{"formula": "Cu2MgSnSe4", "sg": "I-42m", "xc": "r2SCAN+rVV10", "shear modulus [GPa]": 22, "Young's modulus [GPa]": 58}
{"formula": "CaBe5", "sg": "P6/mmm", "xc": "PBEsol", "shear modulus [GPa]": 61, "Young's modulus [GPa]": 147}